Calculated properties

scalar-relativistic CCSD(T) gives an isolated pair of neutral La and Pb atoms (lowest electronic state found, head-on collision, by centre-of-mass energy) (remark: not checked against measurements; less sure, as one determinant describes the pair poorly) a distance of closest approach (at 1000 eV) of 0.794 Å. scalar-relativistic CCSD(T) gives the Sc–Ba pair (neutral atoms, isolated) (lowest state found, head-on (180° c.m. scattering), c.m. energies) (remark: not checked against measurements) a distance of closest approach (at 30 eV) of 1.500 Å, a distance of closest approach (at 100 eV) of 1.160 Å, a distance of closest approach (at 300 eV) of 0.879 Å, a distance of closest approach (at 1000 eV) of 0.613 Å and a distance of closest approach (at 3000 eV) of 0.4285 Å. scalar-relativistic CCSD(T) predicts that the Al–Ru pair (neutral atoms, isolated) (lowest state found, head-on (180° c.m. scattering), c.m. energies) (remark: not checked against measurements; less sure, as one determinant describes the pair poorly) has a distance of closest approach (at 300 eV) of 0.749 Å. scalar-relativistic CCSD(T) predicts that the Si–Ti pair (neutral atoms, isolated) (lowest state found, head-on (180° c.m. scattering), c.m. energies) (remark: not checked against measurements; a point of its curve is missing) has a distance of closest approach (at 1 eV) of 1.734 Å and a distance of closest approach (at 3 eV) of 1.624 Å.